{"formula": "CaAl2O4", "sg": "P21/m", "xc": "r²SCAN (on a learned potential's structures, which DFT didn't relax again where its forces were small, with any size correction from that potential's own relaxations)", "O vacancy migration barrier along the lowest-energy path [eV]": 1.03}
{"formula": "Ba3MgTa2O9", "sg": "P-3m1", "case": "ion: O, by: vacancy, directions: 1", "xc": "r²SCAN (on a learned potential's structures, which DFT didn't relax again where its forces were small, with any size correction from that potential's own relaxations)", "O vacancy migration barrier along the lowest-energy path [eV]": 0.83}
{"formula": "Ca5MnO6", "sg": "C2/m", "case": "ion: O, by: vacancy, directions: 1", "xc": "r²SCAN (on a learned potential's structures, which DFT didn't relax again where its forces were small, with any size correction from that potential's own relaxations)", "O vacancy migration barrier along the lowest-energy path [eV]": 1.06}
{"formula": "K2NiF4-type Ca2SiO4", "sg": "I4/mmm", "xc": "r²SCAN (on a learned potential's structures, which DFT didn't relax again where its forces were small, with any size correction from that potential's own relaxations)", "O vacancy migration barrier along the lowest-energy path [eV]": 0.69}
{"formula": "wolframite InTaO4", "case": "ion: O, by: vacancy, directions: 1", "xc": "r²SCAN (on a learned potential's structures, which DFT didn't relax again where its forces were small, with any size correction from that potential's own relaxations)", "O vacancy migration barrier along the lowest-energy path [eV]": 1.11}
{"formula": "orthorhombic La2CoO4", "case": "ion: O, by: vacancy, directions: 1", "xc": "r²SCAN (on a learned potential's structures, which DFT didn't relax again where its forces were small, with any size correction from that potential's own relaxations)", "remark": "here with no correction for the supercell's size", "O vacancy migration barrier along the lowest-energy path [eV]": 0.76}
{"formula": "Al3O3N", "sg": "R-3m", "xc": "r²SCAN (on a learned potential's structures, which DFT didn't relax again where its forces were small, with any size correction from that potential's own relaxations)", "O vacancy migration barrier along the lowest-energy path [eV]": 1.93}
{"formula": "cubic perovskite SrFeO3", "sg": "Pm-3m", "case": "ion: O, by: vacancy, directions: 1", "xc": "r²SCAN+U (on a learned potential's structures, which DFT didn't relax again where its forces were small, with any size correction from that potential's own relaxations)", "O vacancy migration barrier along the lowest-energy path [eV]": 0.80}
{"formula": "Ca6SnO8", "sg": "Fm-3m", "xc": "r²SCAN (on a learned potential's structures, which DFT didn't relax again where its forces were small, with any size correction from that potential's own relaxations)", "O vacancy migration barrier along the lowest-energy path [eV]": 2.21}
{"formula": "Sr3Hf2O7", "sg": "Ccce", "xc": "r²SCAN (on a learned potential's structures, which DFT didn't relax again where its forces were small, with any size correction from that potential's own relaxations)", "O vacancy migration barrier along the lowest-energy path [eV]": 0.68}
{"formula": "Ba3NiTa2O9", "sg": "P-3m1", "xc": "r²SCAN (on a learned potential's structures, which DFT didn't relax again where its forces were small, with any size correction from that potential's own relaxations)", "O vacancy migration barrier along the lowest-energy path [eV]": 0.88}
{"formula": "Ti2SnO6", "sg": "P42/mnm", "case": "ion: O, by: vacancy, directions: 1", "xc": "r²SCAN (on a learned potential's structures, which DFT didn't relax again where its forces were small, with any size correction from that potential's own relaxations)", "O vacancy migration barrier along the lowest-energy path [eV]": 1.17}
{"formula": "Sr7Mn6O19", "sg": "C2/m", "xc": "r²SCAN (on a learned potential's structures, which DFT didn't relax again where its forces were small, with any size correction from that potential's own relaxations)", "remark": "here with no correction for the supercell's size", "O vacancy migration barrier along the lowest-energy path [eV]": 0.91}
{"formula": "LiLa4NiO8", "sg": "Cmmm", "xc": "r²SCAN (on a learned potential's structures, which DFT didn't relax again where its forces were small, with any size correction from that potential's own relaxations)", "remark": "here with no correction for the supercell's size", "O vacancy migration barrier along the lowest-energy path [eV]": 0.94}
{"formula": "Ruddlesden-Popper Ba2ZrO4", "sg": "I4/mmm", "xc": "r²SCAN (on a learned potential's structures, which DFT didn't relax again where its forces were small, with any size correction from that potential's own relaxations)", "O vacancy migration barrier along the lowest-energy path [eV]": 0.67}
{"formula": "PbTi2O6", "sg": "C2/m", "xc": "r²SCAN (on a learned potential's structures, which DFT didn't relax again where its forces were small, with any size correction from that potential's own relaxations)", "O vacancy migration barrier along the lowest-energy path [eV]": 0.78}